Calculated properties

Q: What does r²SCAN+D4 give for Sb3AsS6 (space group Cm) (no spin)?
A: The volume per atom is 24.5 A^3/atom.

Q: What does r²SCAN+rVV10 give for Ba3SrMg2Si4O14 (space group Cm)?
A: The electron effective mass is 0.48 m0.